- Ge4 Ni2 Ta1 Zr1 in No. 99, under +1.2% shear between [001] and [100]: PET-OMat-S (machine-learned potential) energy relative to the unstrained cell 0.620 meV/atom, shear stress 1.062 GPa
- ordered PbGe₀.₄Sn₀.₆ in No. 44, (010) plane strained biaxially by +2%: PET-MAD-S 1.6 (machine-learned potential) energy relative to the unstrained cell 5.766 meV/atom, mean in-plane stress, positive in tension 1.268 GPa
- Al1 As1 In2 N2 in No. 156, (0001) plane strained biaxially by +2%: r2SCAN meta-GGA (remark: doubtful) energy relative to the unstrained cell 7.901 meV/atom
- Al3 U1 in No. 221, +2.25% [001] uniaxial strain, lateral dimensions fixed: SevenNet-0 (machine-learned potential) (remark: not the ground state) energy relative to the unstrained cell 4.006 meV/atom, uniaxial stress, positive in tension 2.890 GPa
- RuAl2 in Fddd, -2% biaxial strain in the (001) plane: PET-OMAD-S (machine-learned potential) energy relative to the unstrained cell 12.24 meV/atom, mean in-plane stress, positive in tension -7.460 GPa
- Fe2 Si1 in No. 164, (0001) plane strained biaxially by -0.5%: DFT (PBEsol) energy relative to the unstrained cell 0.977 meV/atom, mean in-plane stress, positive in tension -2.804 GPa
- Ga2 In5 P1 Sb6 in No. 160, (0001) plane strained biaxially by -2%: MACE-MPA-0+D3(BJ) (machine-learned potential) energy relative to the unstrained cell 7.352 meV/atom, mean in-plane stress, positive in tension -1.889 GPa
- cubic SrFeO₃, (001) in-plane biaxial strain of +2%, no out-of-plane cell relaxation: r2SCAN meta-GGA (remark: doubtful) energy relative to the unstrained cell 9.565 meV/atom
- C₆H₂Ga₂Cl₂O₄ in No. 2, ε_[100] = -0.8%, uniaxial: rVV10 energy relative to the unstrained cell 0.036 meV/atom, uniaxial stress, positive in tension -0.085 GPa
- scheelite ScVO₄, ε_[110] = -2.4%, uniaxial: r2SCAN meta-GGA energy relative to the unstrained cell 1.751 meV/atom, uniaxial stress, positive in tension -2.060 GPa
- kyanite (Al₂SiO₅), (100) plane strained biaxially by -2.4%: PET-OMat-S+D3(BJ) (machine-learned potential) energy relative to the unstrained cell 14.14 meV/atom, mean in-plane stress, positive in tension -10.50 GPa
- Y4HfZr3O14 in R-3m, +3% biaxial strain in the (0001) plane: DFT (PBEsol) energy relative to the unstrained cell 20.98 meV/atom, mean in-plane stress, positive in tension 8.482 GPa
- Ti3Cu2In3 in P-62m, +1.6% biaxial strain in the (0001) plane, other dimensions held: HSE06 hybrid DFT (remark: doubtful) energy relative to the unstrained cell 6.671 meV/atom, mean in-plane stress, positive in tension 3.753 GPa
- Ca1 Cl6 Cs1 Sb1 in No. 149, (0001) in-plane biaxial strain of +1%, no out-of-plane cell relaxation: optB88-vdW energy relative to the unstrained cell 0.915 meV/atom, mean in-plane stress, positive in tension 0.467 GPa
- As6 Ga4 In3 Sb1 in No. 8, (001) plane strained biaxially by -1%: PET-OMat-S (machine-learned potential) energy relative to the unstrained cell 1.869 meV/atom, mean in-plane stress, positive in tension -1.112 GPa
- O2 Sn1 in No. 227, under +1.5% shear between [110] and [001]: DFT (PBEsol) energy relative to the unstrained cell 0.737 meV/atom, shear stress 1.065 GPa
- TlSe-type In₀.₅Ga₀.₅Se, +2.4% [110] uniaxial strain, lateral dimensions fixed: r2SCAN meta-GGA energy relative to the unstrained cell 1.948 meV/atom, uniaxial stress, positive in tension 0.971 GPa
- Sc2FeVO6 in R3, -1.6% biaxial strain in the (0001) plane: PET-OMat-S (machine-learned potential) energy relative to the unstrained cell 6.361 meV/atom, mean in-plane stress, positive in tension -5.567 GPa
- Cr1 Ga1 Ir1 Ru1 in No. 160, +2% [1-100] uniaxial strain, lateral dimensions fixed: PET-OMat-S (machine-learned potential) energy relative to the unstrained cell 6.458 meV/atom, uniaxial stress, positive in tension 7.330 GPa
- ordered CdSe₀.₈Te₀.₂ in No. 160, (11-20) plane strained biaxially by +1%: Stillinger-Weber (force field) energy relative to the unstrained cell 1.774 meV/atom, mean in-plane stress, positive in tension 0.975 GPa
- NiAg2CuIn2 in P3m1, -3% biaxial strain in the (0001) plane: MACE-MPA-0 (machine-learned potential) energy relative to the unstrained cell 16.32 meV/atom, mean in-plane stress, positive in tension -5.008 GPa
- Co2 Cr1 Ge1 in No. 123, (110) plane strained biaxially by +1.6%: PET-OMat-S (machine-learned potential) energy relative to the unstrained cell 3.689 meV/atom, mean in-plane stress, positive in tension 3.144 GPa
- alpha-quartz GeO₂, ε_[0001] = -1%, uniaxial: PET-MAD-S 1.6 (machine-learned potential) energy relative to the unstrained cell 0.400 meV/atom, uniaxial stress, positive in tension -0.942 GPa
- Pd3 Si4 in No. 12, (001) in-plane biaxial strain of +2%, no out-of-plane cell relaxation: PET-OMat-S (machine-learned potential) energy relative to the unstrained cell 10.88 meV/atom, mean in-plane stress, positive in tension 5.188 GPa
- YBiO4 in I41/amd, -2.4% biaxial strain in the (001) plane: PET-OMat-S (machine-learned potential) energy relative to the unstrained cell 10.26 meV/atom, mean in-plane stress, positive in tension -4.327 GPa
- Cu1 Ge2 Mg4 Pd1 in No. 187, ε_[1-100] = +2%, uniaxial: PET-MAD-S 1.6 (machine-learned potential) energy relative to the unstrained cell 1.821 meV/atom, uniaxial stress, positive in tension 1.641 GPa
- Au3 Mn2 in No. 139, (001) plane strained biaxially by +3%: MACE-MPA-0 (machine-learned potential) energy relative to the unstrained cell 8.506 meV/atom, mean in-plane stress, positive in tension 2.883 GPa
- vacancy-ordered double perovskite K₂SnCl₆ in No. 225, (001) plane strained biaxially by +2%: PET-OMat-S (machine-learned potential) energy relative to the unstrained cell 1.168 meV/atom, mean in-plane stress, positive in tension 0.302 GPa
- Ga3 Ge2 O14 Sr3 Ta1 in No. 150, (0001) plane strained biaxially by +2%: DFT (PBEsol) energy relative to the unstrained cell 4.981 meV/atom, mean in-plane stress, positive in tension 2.890 GPa
- AlB2-type ZrB2 in P6/mmm, -3% uniaxial strain along [1-100]: PET-OMat-S (machine-learned potential) energy relative to the unstrained cell 15.59 meV/atom, uniaxial stress, positive in tension -16.41 GPa
- AgPtCuAl5 in P4mm, +1.5% uniaxial strain along [001]: EAM (force field) (remark: doubtful: it relaxed to a cell whose proportions differ from the given one's by over 8%) energy relative to the unstrained cell 0.566 meV/atom, uniaxial stress, positive in tension 0.755 GPa
- ordered Ga₀.₆₂₅Al₀.₃₇₅P in No. 38, ε_[001] = -3%, uniaxial: DFT (PBEsol) energy relative to the unstrained cell 5.161 meV/atom, uniaxial stress, positive in tension -2.577 GPa